Simulation summary

- low-density amorphous InGaZnO₄ (4.75 g/cm³), In atom (bonded to 4 O at 2.02 to 2.09 Å), melt-quench model no. 8, without defects: r2SCAN (remark: such values missed their lab check, which had only other elements; a learned potential made the glass) ¹¹⁵In quadrupolar coupling constant C_Q -218 MHz, electric field gradient asymmetry parameter 0.65